Computed values

At the Eliashberg theory (on r²SCAN's linear response, with PBEsol's spin-orbit correction) level, the lanthanum iridium germanide La4Ir3Ge (Pmm2) shows an electronic heat capacity coefficient calculated with r2SCAN, after any correction for spin-orbit interaction of 14.76 mJ/(mol K²), a r2SCAN superconducting critical temperature from the anisotropic Eliashberg equations with any spin–orbit coupling (SOC) correction applied of 0.6 K, an EPC constant λ of 0.50, a Tc (isotropic Migdal–Eliashberg) of 0.6 K, a r2SCAN London penetration depth λL in the clean limit, including any SOC correction of 86 nm and a clean-limit coherence length (r2SCAN, with any SOC correction) of 592 nm.
At the G0W0 from r²SCAN level, the indium tantalum selenide InTa2Se4 (Imm2) shows an inelastic lifetime τ of 2 eV electrons in the G0W0 approximation of 9.6 fs, an inelastic mean free path of electrons at 2 eV from one-shot GW of 3.2 nm, an inelastic mean free path of electrons at 5 eV from one-shot GW of 0.8 nm, a quasihole lifetime at 2 eV from one-shot GW of 6.5 fs and an inelastic scattering length of holes at 2 eV in the G0W0 approximation of 1.94 nm.
At the r²SCAN+rVV10 level, ZnIn2TeS3 (P2/m) shows a formation energy per atom of -0.71 eV atom⁻¹.
According to hybrid DFT (HSE06), CaBi2Ta2O9 (calcium bismuth tantalate) (I4/mmm) has a net magnetization of 0.00 μ_B/atom.